First-principles data

Ti2HfSr3O9 in P4/mmm, #123 (at 2.5 GPa) was studied in GGA-PBEsol, where its average volume per atom equals 12 Å^3/atom.

Within r²SCAN, a sheet of CoCl2 (+1.2% biaxial strain in its plane) is found to have a magnetization M of 1.0 μ_B/atom.